Computed values

The reaction OH(surface) + HF(g) → F(surface) + H2O(g) on wurtzite ZnO(0001), hydroxylated at 5.6 bridging OH per nm², with F substituted for 1.8 OH per nm² (periodic surface cell, 1.08 nm² in area) was studied in rev-vdW-DF2//r2SCAN+rVV10 (remark: not checked against measurements; the polar slab has an unscreened field), where its cumulative average reaction energy up to this coverage, starting from zero equals -0.45 eV and its average reaction energy from 0.9 per nm² to this coverage equals -0.52 eV. Within rev-vdW-DF2//r2SCAN+rVV10, the reaction O(surface) + Cl2(g) → 2 Cl(surface) + 1/2 O2(g) on (0001)-oriented α-quartz SiO2 with 2 Cl in place of each of 3.5 O atoms per nm² of its originally bare, siloxane-bridged surface (periodic surface cell, 1.44 nm² in area) (remark: not checked against measurements; a rebuilt layer, which a real surface needn't reach) is found to have a cumulative average reaction energy up to this coverage, starting from zero of 0.70 eV.